With rev-vdW-DF2, we obtain for solid W(C5Me5)(CH2SiMe3)O2 (CH2SiMe3 has SMILES C[Si](C)(C)[CH2-]) (crystalline molecular solid, Pnma symmetry, primitive-cell Z = 4) (remark: this method missed its lab check on differences between like compounds; this functional's sublimation energies depend on the pseudopotentials) a ΔE_sub (static, no vibrations) of 129.3 kJ mol⁻¹, an enthalpy of sublimation at 298 K, estimated as the static sublimation energy minus 2RT of 124.3 kJ mol⁻¹, an intermolecular cohesive energy (molecules fixed in their crystal conformation) of 139.0 kJ mol⁻¹ and a negative of the intramolecular strain energy in the crystal of -9.7 kJ mol⁻¹.

With PBEsol on rescaled r2SCAN geometries (VASP), we obtain for Sn on Ge's site at the coherent twin boundary on (111) in Ge (Fd-3m) (charge 0) (remark: not checked against measurements) a segregation energy at the site closest to the fault plane (negative = bound) of -0.027 eV.

With HSE06 on r2SCAN+rVV10 geometries, we obtain for w-GaN with Mg at 6.25% of the metal sites and charge-balancing vacancies at 2.08% of the N sites (cell relaxed to zero stress, single Ga45Mg3N47 SQS, all units switched together via the layered hexagonal phase) a theoretical band gap E_g (at the transition state) of 1.58 eV.

Calculations on the F-43m phase of GaAs with O-for-As substitution at 6.25% of the As positions (doping level 1.4×10²¹ cm⁻³) (periodic charge-neutral doping, pristine r2SCAN lattice constants, SOC not included) with LAK on r2SCAN geometries (remark: not checked against measurements; its carriers are neither clearly free nor bound) yield a host-core-aligned shift of the valence band maximum (VBM) with doping of -0.147 eV, a Bloch character retained by the valence band edge of 85 % and an O character of the VBM of 2.1 %.